First-principles data

| crystal | symmetry | system | method | remark | result |
|---|---|---|---|---|---|
| α-cristobalite SiO2(101) with 4.9 Q3 silanols (single Si-OH) per nm² | - | reaction O-SiMe3* + SiCl4 → O-SiCl3* + SiMe3Cl (inhibitor's displacement; following O-H* + SiMe3(NMe2) → O-SiMe3* + HNMe2; the grafted Si is bonded to one O of the surface), surface supercell of 1.63 nm² | RPBE//r2SCAN+rVV10 | not checked against measurements | binding energy before reaction (negative if bound) 0.31 eV; overall reaction energy, from separated reactants to separated products -0.21 eV; ΔE_rxn from the separated reactants to the adsorbed products, prior to desorption 0.10 eV; desorption energy of the volatile product -0.31 eV |
| zinc-blende GaP | F-43m | vacancy of P, charge 0, spin 1/2, about Cs symmetry, nucleus: P with 4 Ga at 2.35 to 2.39 Å, 4.54 Å from the atom with the most spin, mean of 2 alike | DFT-HSE06 | this charge is never the stable one; the isotropic part lacks core polarization | isotropic ³¹P hyperfine coupling constant 61.1 MHz; ³¹P anisotropic hyperfine coupling constant b (A∥ = a + 2b) 9.05 MHz |
| amorphous In-Ga-Zn oxide (In:Ga:Zn = 2:1:1) | - | O atom (bonded to 1 Ga and 2 Zn; 2.59 Å from the defect) at interstitial H (charge -1; as a hydroxyl; nearest metals Zn at 2.1 Å, Zn at 2.3 Å, Ga at 2.3 Å, In at 2.7 Å and In at 3.0 Å) | DFT-r2SCAN | not checked against measurements; a learned potential made the glass; it may ionize in a larger cell; metals trap two of the electrons, and in HSE06 such forms are almost never as stable as charge +1; without the cell's charged background, about 0.2 eV higher per unit of positive charge; with the core hole its sign may differ | O 1s BE shift (initial state only) vs. mean O BE of the defect-free film -0.95 eV; O 1s BE shift (initial state only, same atom, defective minus pristine) -0.28 eV |
| single iridium adatom on Ir(111) under a 1.5% biaxial tensile strain | - | - | r2SCAN+rVV10 | - | nearest-neighbor Ir distance at the lowest-energy site 2.41 Å; adatom z coordinate at its ground-state site, with the clean surface's topmost atom at z = 0 1.67 Å; net Bader charge at the lowest-energy adsorption site -0.07 e; abs(μ_spin) on the adatom (Hirshfeld, lowest site) 0.66 Bohr magnetons; hcp−fcc hollow-site energy difference -0.154 eV |
| the gas-phase ion-pair formation e⁻ + SnMe3Br → SnMe2Br⁺ + CH3⁻ + e⁻ | - | - | PBE0-D3(BJ)//ωB97X-D3(BJ) | not checked against measurements | thermodynamic threshold (T = 0 K) 9.79 eV |
| InGaZnO4 (amorphous) | - | O atom (of those within 4 Å) whose 1s level changes most at an O vacancy holding one H (charge +1) | LAK ΔSCF on r2SCAN geometries | not checked against measurements; a learned potential made the glass; without the cell's charged background, about 0.2 eV higher per unit of positive charge; some sites aren't minima in HSE06; some sites include a lasting rearrangement of the glass | O 1s core-level shift (CLS) from the mean O 1s binding energy of the defect-free film, averaged over the 3 sites with 2 In and 2 Zn nearest neighbours -0.05 eV; O 1s core-level shift (CLS) from the mean O 1s binding energy of the defect-free film, averaged over the 4 sites with 3 In and 1 Zn nearest neighbours -0.05 eV; O 1s core-level shift (CLS) from the mean O 1s binding energy of the defect-free film, averaged over the 5 sites with 1 In and 2 Ga nearest neighbours 0.48 eV; O 1s core-level shift (CLS) averaged over the 3 sites with 1 In, 2 Ga and 1 Zn as bonded neighbours, referenced to the mean O binding energy in the defect-free film 0.79 eV; O 1s core-level shift (CLS) averaged over the 4 sites with 1 In, 1 Ga and 1 Zn as bonded neighbours, referenced to the mean O binding energy in the defect-free film 0.09 eV; O 1s core-level shift (CLS) averaged over the 4 sites with 1 In, 1 Ga and 2 Zn as bonded neighbours, referenced to the mean O binding energy in the defect-free film 0.50 eV |
| copper | Fm-3m, cubic | W_Cu-B_i pair, supercell with 108 lattice sites | PBEsol on rescaled r2SCAN geometries | not checked against measurements; the lone B has another site of nearly the same energy; only an order of magnitude, with no vibrational entropy | log10 of the equilibrium association constant K = [XY]/([X][Y]) in dilute solution at 100 °C (pair and free-solute concentrations per host atom) 8.0; log10 of the equilibrium association constant K = [XY]/([X][Y]) in dilute solution at 400 °C (pair and free-solute concentrations per host atom) 4.9 |
| Cr3Si-type trimolybdenum silicide | - | (110) single crystal, transport along [001], fully diffuse surface scattering (p = 0) | r2SCAN + a Boltzmann size-effect model | not checked against measurements; its bulk resistivity comes from a calculation that missed its lab check | resistivity at 295 K for a film thickness of 5 nm 22.5 micro-ohm cm; resistivity at 295 K for a film thickness of 10 nm 17.8 micro-ohm cm; resistivity at 295 K for a film thickness of 20 nm 15.3 micro-ohm cm |
| the reaction RhCl(CO)2* → RhCl(CO)* + CO* on Si-terminated MnP-type RhSi(011) (axes b < a < c) | - | - | RPBE//rev-vdW-DF2 | it probably has a faster way to split; DFT didn't follow the whole path | activation energy from the adsorbed reactant 0.13 eV; apparent activation energy relative to the gas-phase reactant -1.87 eV |
| bare (110) face of tungsten | - | tetrakis(dimethylamido)zirconium adsorbed on a full inhibitor layer of (dimethylamino)trimethylsilane (bound by SiMe3(NMe2) → SiC5H14N* + ½ H2; 2.0 per nm²), less one molecule per cell,, supercell area of 1.48 nm² | optB88-vdW//r2SCAN+rVV10 | not checked against measurements | molecular ΔE_ads (negative for binding) -1.88 eV |
| amorphous Ga2O3 | - | metal with a share of the trapped electrons at interstitial H (charge -1; with two electrons trapped on metals) | LAK on r2SCAN geometries | such values missed their lab check; a learned potential made the glass; most sites include a lasting rearrangement of the glass; most sites are probably less stable than at charge +1 | mean absolute ⁷¹Ga quadrupolar coupling constant C_Q over 29 sites where that atom is Ga 27.7 MHz; lowest gallium-71 quadrupolar coupling magnitude C_Q across 29 sites where the atom is gallium 13.2 MHz; largest magnitude of the ⁷¹Ga quadrupole coupling constant C_Q over 29 sites where the metal is Ga 47.6 MHz; SD (1σ) of absolute ⁷¹Ga C_Q values (29 Ga sites) 7.7 MHz; size of the quadrupole coupling C_Q of ⁷¹Ga (mean over the 20 sites where it's bonded to 3 O) 28.3 MHz; size of the quadrupole coupling C_Q of ⁷¹Ga (mean over the 8 sites where it's bonded to 4 O) 23.8 MHz |
| the gas-phase dissociative ionization e⁻ + GeH3Et → GeH2Et⁺ + H + 2 e⁻ | - | - | B2GP-PLYP-D3(BJ)//ωB97X-D3(BJ) | not checked against measurements | thermodynamic threshold (T = 0 K) 10.65 eV |
| carbon | Fd-3m, cubic | constant hydrostatic P = 4 GPa, tension ∥ [111], other σij relaxed, σ and ε referenced to the state under P alone | RPBE | - | true tensile stress σ at ε = 13.1% 82.8 GPa; true tensile stress σ at ε = 13.8% 82.0 GPa; true tensile stress σ at ε = 14.4% 81.2 GPa; true tensile stress σ at ε = 15% 73.5 GPa |
| gas-phase reaction MoO2Br2 + SiCl(OSiH3)3 → MoO(OSi(OSiH3)3)Br2Cl | - | second reactant: a molecular model of a chloride; surface modeled: silica | transition-state theory with Eckart tunneling on PW6B95-D3(BJ)//ωB97X-D3(BJ) | not checked against measurements; another of the model's groups binds in the highest saddle, which may lie too low | common logarithm of the high-pressure limiting rate coefficient in cm³ molecule⁻¹ s⁻¹ at 100 °C -26.8; common logarithm of the high-pressure limiting rate coefficient in cm³ molecule⁻¹ s⁻¹ at 200 °C -24.9; common logarithm of the high-pressure limiting rate coefficient in cm³ molecule⁻¹ s⁻¹ at 300 °C -23.7; common logarithm of the high-pressure limiting rate coefficient in cm³ molecule⁻¹ s⁻¹ at 400 °C -22.7 |
| adlayer of acac on Al-terminated RuAl(100) | - | 1.61 nm² cell, acac: acetylacetonate | rev-vdW-DF2 | lies above a mixture of thinner and denser layers in rev-vdW-DF2 | work function at a coverage of 1.2 per nm² 2.90 eV; Bader net charge per adsorbed species (mean) at 1.2/nm² -1.14 e; work function at a coverage of 1.9 per nm² 2.74 eV; Bader net charge per adsorbed species (mean) at 1.9/nm² -1.16 e; work function at a coverage of 4.3 per nm² 2.27 eV; Bader net charge per adsorbed species (mean) at 4.3/nm² -1.17 e |
| gaseous SnF3 | - | - | PBE0-D3(BJ) | - | R(Sn-F), central atom-ligand 1.909 Å; intrinsic atomic orbital charge on the central Sn 1.69 e; q(Sn) of the central atom from Bader analysis 2.07 e |
| gaseous Ga(NCO) | - | name: (isocyanato)gallium | ωB97X-D3(BJ) | - | zero-point energy EZP 0.340 eV; harmonic wavenumber of the highest-frequency mode 2334 1/cm |
| beta-silicon nitride | - | O_N–Mg_Si, charge 0, spin 1/2, on the N site with 3 Si at a mean 1.74 Å, about C1 symmetry, nucleus: N with 2 Si at 1.74 Å and 1 Mg at 2.00 Å, with the most spin | DFT-HSE06 | - | net p-electron spin within the atom's projector augmented-wave sphere 0.487 electrons |
| silicon-I | - | Zr_Si defect | DD-RSH-CAM | - | lowest stable charge state q 0.00 e |
| 4H-silicon carbide | - | S_C–N_C, 4H polytype, charge +1, Cs symmetry, local vibrational mode: the highest of 2, in a phonon gap | DFT-r2SCAN | - | fraction of the mode's kinetic energy localized on the defect's N atom 0.48; mode KE fraction on one Si at 1.82 Å from defect N (higher of 2 values) 0.09; fraction of the mode's kinetic energy on a nearby C atom (larger contribution of 2 such atoms) 0.09; kinetic energy fraction of the mode localized on the smaller contributor of the 2 Si neighbors at 1.82 Å from the defect N 0.08; fraction of the mode's kinetic energy on a nearby C atom (smaller contribution of 2 such atoms) 0.07; angle between the c axis and the displacement of the defect N atom 88 deg |
| HfO2 | - | recoiling O atom, monoclinic baddeleyite structure, axes a < b < c, β = 99°, bonded to 4 Hf, 192-atom cell at 0 K, kicked about 3° off [010], 48° from pointing at a bonded neighbour, on a line that passes 0.4 Å from the O atom 2.7 Å ahead, one trajectory after a recoil of 24.8 eV | DFT-r2SCAN | not checked against measurements; may be off, as a trajectory didn't conserve energy well | trajectory's peak potential energy above that of the defect-free crystal 18.29 eV |
| disilicon dinitride oxide | Cmc21, orthorhombic | V_N–F_O, charge +1, spin 1/2, about C1 symmetry, nucleus: Si with 1 O at 1.62 Å and 3 N at 1.71 to 1.72 Å, 2.92 Å from the atom with the most spin | DFT-HSE06 | this charge is never the stable one | site spin magnetisation (Voronoi-cell integration) 0.008 electrons; net s-electron spin within the atom's projector augmented-wave sphere 0.002 electrons; net p-electron spin within the atom's projector augmented-wave sphere 0.004 electrons; d-orbital spin population in the atom's PAW sphere 0.002 electrons |
| diamond-cubic Ge | Fd-3m | P on Ge's site next to interstitial H, at the measured lattice, charge 0, C3v symmetry, local vibrational mode: the highest of 4, mainly a stretch of Ge-H | DFT-r2SCAN | the structure may be metastable in r2SCAN; the neighbours' giving way would lower it by roughly 1% | ν_anh(0→1) of the uncoupled mode 1677 1/cm; first-overtone band position including anharmonicity 3269 1/cm; ν_anh(0→1) with D replacing H 1209 1/cm; ν(H)/ν(D) (anharmonic) 1.387; relative anharmonic shift from the harmonic wavenumber -5.0 % |
| amorphous oxide with a metal composition of In:Ga:Zn = 4:1:1 | - | O atom (bonded to 3 In; 3.11 Å from the defect) at an O vacancy (charge 0; the missing O was bonded to 3 In and 1 Zn; nearest metals Zn at 1.9 Å, In at 2.0 Å, In at 2.1 Å, In at 2.3 Å and In at 3.7 Å) | DFT-r2SCAN | not checked against measurements; a learned potential made the glass; it may ionize in a larger cell; with the core hole its sign may differ | O 1s BE shift (initial state only) vs. mean O BE of the defect-free film -0.24 eV; O 1s BE shift (initial state only, same atom, defective minus pristine) 0.18 eV |